DFT results

Within GGA-PBEsol, the Sb_Se defect in Ga2Se2Te [I4_1md] (1 in 12) is found to have a substitution energy of 1.71 eV.
A neutral Zn vacancy (site 2 of 5) in MgZn5S5Te [P3m1] (48-atom cell, from the pure elements) was studied in GGA-PBEsol (remark: doubtful), where its defect formation energy equals 2.66 eV.
Within DFT-LDA, the V_Cd[0] defect (site 3 of 4) in Mg2Cd4SeTe5 [Pmm2] (24-atom cell) (remark: doubtful: the moment doesn't fit the electron count, so bands are partly filled on this k-mesh) is found to have a net spin moment of the cell of 0.612 μB and a largest spin moment on one atom of 0.164 μB.
Within TM, the (001) surface of RhPtPd4 [C2/m] (12.6 Å film) is found to have a work function of 4.90 eV.
Within r2SCANh, a neutral Ge-on-Se antisite in Ge2SeTe [R3m] (28-atom cell) is found to have a computed widest gap near the Fermi level of 0.629 eV and a computed gap between filled and empty levels of 0.000 eV.
Y2PtGa8 [P4/mmm] was studied in DFT-LDA, where its density of states within about 0.4 eV of the Fermi level equals 0.342 states/eV per atom.
Within r2SCAN meta-GGA, the (110) surface of TaMo2Si6 [C2/m] (8.5 Å film) is found to have a density of states within about 0.2 eV of the Fermi level of 0.411 states/eV per atom.
Within r2SCAN meta-GGA, the (110) surface of Rh2AgSi [P4/mmm] (4.0 Å film) is found to have a mean distance to the nearest neighbour of 2.506 Å, a distance between the film's outermost nuclei of 2.006 Å and a shortest distance between two atoms of 2.397 Å.
Within r2SCAN+D3(BJ), a neutral Zr vacancy in ZrS2I2 [C2/m] (30-atom cell, from the pure elements) is found to have a defect formation energy of 7.44 eV.
Within HSE06 hybrid DFT, a neutral Mg-on-Y antisite in MgY2SiO6 [R-3] (40-atom cell) is found to have a computed widest gap near the Fermi level of 7.016 eV and a computed gap between filled and empty levels of 0.000 eV.
Within HSE06 hybrid DFT, the F_i[0] defect in Ga5Al3P5As3 [P1] (32-atom cell, from the pure elements) (remark: doubtful: it includes the strain energy of another functional's geometry) is found to have a defect formation energy of -1.94 eV.
Within MACE-MPA-0 (machine-learned potential), CoGa2 [Fddd] is found to have a volume of 14.1 Å³ per atom.
Ta8Pt(100) [I4/mmm] (4.8 Å film) was studied in EAM (force field), where its surface energy equals 2.44 J/m².
In3Ga2P5 [Imm2] was studied in HSEsol, where its mean electron mass equals 0.10 electron masses.
Within r2SCAN meta-GGA, the Ge_P[0] defect in BaGeP2 [I-42d] (32-atom cell, from the pure elements) is found to have a defect formation energy of 1.46 eV.
A neutral H interstitial in SnGe14Si [R3m] (48-atom cell, from the pure elements) was studied in WC (remark: doubtful: it includes the strain energy of another functional's geometry), where its defect formation energy equals 1.44 eV.
The V_Si[0] defect in MgCu6Si2 [P4/mmm] (36-atom cell, from the pure elements) was studied in HSE06 hybrid DFT (remark: doubtful: it includes the strain energy of another functional's geometry), where its defect formation energy equals 0.84 eV.
Re substituting for Si in Ni3Si [Pm-3m] (25% Re) was studied in r2SCAN meta-GGA, where its density of states within about 0.4 eV of the Fermi level equals 0.767 states/eV per atom.
The Si_Ge defect in Sc4Ge3 [I-43d] (1 in 12) was studied in GGA-PBEsol (remark: doubtful: the average over energy may be far from the value at the Fermi level itself, and can even change the other way), where its density of states within about 0.4 eV of the Fermi level equals 0.515 states/eV per atom.
The (11-20) face of cesium hexafluoroaurate (CsAuF6) [R-3m] (8.1 Å film) was studied in TM, where its ionization potential equals 8.80 eV.
MgHg2Zn2Se5 [I-4m2] was studied in DD-r2SCANH, where its computed widest gap near the Fermi level equals 1.629 eV and its computed gap between filled and empty levels equals 1.629 eV.
Within HSE06 hybrid DFT, a neutral Pd vacancy (site 1 of 2) in IrPd3 [I4/mmm] (32-atom cell, Ir-rich) (remark: doubtful: it includes the strain energy of another functional's geometry) is found to have a defect formation energy of 1.91 eV.
Within GGA-PBEsol, Sc2Pd12BiSb [I4/mmm] is found to have a density of states within about 0.4 eV of the Fermi level of 0.404 states/eV per atom and an energy of mixing from ScPd6Sb and ScPd6Bi in the P4/mmm structure of 0.519 meV/atom.
Within GGA-PBEsol, Fe4CoNi15 [P4/mmm] is found to have an elastic constant C13 of 178.3 GPa, an elastic constant C33 of 311.6 GPa, an elastic constant C44 of 146.0 GPa, a largest spin moment on one atom of 2.878 μB and a Poisson's ratio (Hill average) of 0.292.